Relaxed structures from a DFT study of a free-standing 1.17 nm thick (001) film of TaAs (I41md); 8 atomic layers, unlike faces with the top one Ta-terminated, with 8.4 O atoms/nm² adsorbed in an ordered layer on the top face

They can include metastable forms, forms that only their symmetry keeps from distorting, and reference structures, such as a clean host or a free molecule. Many lattices were held, and may come from another functional.

A film (4 As, 1 O and 4 Ta atoms), relaxed in PBEsol:
9
Lattice="3.4446 0 0 0 3.4446 0 0 0 24.8" pbc="T T F"
As 0.015 1.73 7.496
Ta 1.737 0.007 8.504
As 0.015 0.011 10.448
Ta 1.736 1.733 11.41
As 1.733 0.01 13.365
Ta 0.011 1.731 14.288
As 1.734 1.727 16.312
Ta 0.014 0.004 17.3
O 0.029 3.44 19.027

A film (4 As, 1 O and 4 Ta atoms), relaxed in PBEsol:
9
Lattice="3.4446 0 0 0 3.4446 0 0 0 24.8" pbc="T T F"
As 3.426 1.814 7.436
Ta 1.704 0.091 8.45
As 3.427 0.101 10.397
Ta 1.705 1.826 11.369
As 1.707 0.105 13.308
Ta 3.429 1.828 14.261
As 1.707 1.831 16.202
Ta 3.429 0.108 17.43
O 1.706 0.107 18.436

A film (4 As, 1 O and 4 Ta atoms), relaxed in PBEsol:
9
Lattice="3.4446 0 0 0 3.4446 0 0 0 24.8" pbc="T T F"
As 0.111 1.728 7.42
Ta 1.833 0.006 8.436
As 0.111 0.006 10.383
Ta 1.833 1.728 11.356
As 1.833 0.006 13.296
Ta 0.111 1.728 14.27
As 1.833 1.728 16.161
Ta 0.111 0.006 17.331
O 0.111 1.728 18.325

A film (4 As, 1 O and 4 Ta atoms), relaxed in r2SCAN:
9
Lattice="3.4446 0 0 0 3.4446 0 0 0 24.8" pbc="T T F"
As 0.111 1.728 7.328
Ta 1.833 0.006 8.378
As 0.111 0.006 10.341
Ta 1.833 1.728 11.337
As 1.833 0.006 13.296
Ta 0.111 1.728 14.295
As 1.833 1.728 16.199
Ta 0.111 0.006 17.403
O 0.111 1.728 18.401
